formula  functional  result
SnSe, doped with 10^18.5 cm⁻³ K and 10^19.4 cm⁻³ Pb, grown at 300 °C with anion share 1  VASP (PBEsol with hybrid band edges)  log₁₀(p/cm⁻³) 18.51; acceptor ionisation energy 0.00335 eV; supersaturation of the dopant 0.0209 eV
crystal of CdTe grown at anion share 0.1 and a temperature of 700 °C, with phosphorus doping of 10^17 per cm³  VASP (PBEsol)  log₁₀(p/cm⁻³) 16.96; compensating charge density (log10 of the value in cm⁻³) 15.34; decimal logarithm of the solubility in atoms per cubic centimetre 19.23; supersaturation of the dopant -0.565 eV
crystal of ZnTe grown at anion share 0.2 and a temperature of 420 °C, with arsenic doping of 10^17.4 per cm³  VASP (PBEsol with hybrid band edges)  log₁₀(p/cm⁻³) 17.32; acceptor ionisation energy 0.0495 eV; supersaturation of the dopant -0.102 eV
crystal of WS₂ grown at anion share 0.1 and a temperature of 700 °C, with tantalum doping of 10^18 per cm³  VASP (PBEsol with hybrid band edges)  log₁₀(p/cm⁻³) 16.84; acceptor ionisation energy 0.203 eV; decimal logarithm of the solubility in atoms per cubic centimetre 20.47; supersaturation of the dopant -0.908 eV
Al-doped 4H-SiC (10^20.5 cm⁻³) grown at 2200 °C with an anion share of 1  VASP (PBEsol with hybrid band edges)  log₁₀(p/cm⁻³) 18.20; supersaturation of the dopant 0.116 eV
GaP with 45% GaAs, doped with 10^18.5 cm⁻³ Mg and 10^18.2 cm⁻³ Te, grown at 1000 °C with anion share 0.78 and 10^−2 bar of hydrogen, annealed at 500 °C  VASP (PBEsol with hybrid band edges)  log₁₀(p/cm⁻³) 18.16; decimal logarithm of the solubility in atoms per cubic centimetre 18.91; supersaturation of the dopant -0.203 eV
Si_(1−x)Ge_x (x = 10%) doped with 10^15.2 cm⁻³ Ga and grown at 425 °C  VASP (PBEsol with hybrid band edges)  log₁₀(p/cm⁻³) 15.20; acceptor ionisation energy 0.0396 eV; decimal logarithm of the solubility in atoms per cubic centimetre 17.93; supersaturation of the dopant -0.533 eV
crystal of GaSe grown at anion share 1 and a temperature of 700 °C, with zinc doping of 10^17.5 per cm³  VASP (PBEsol)  log₁₀(p/cm⁻³) 17.29; acceptor ionisation energy 0.0894 eV; compensating charge density (log10 of the value in cm⁻³) 15.63; supersaturation of the dopant -0.108 eV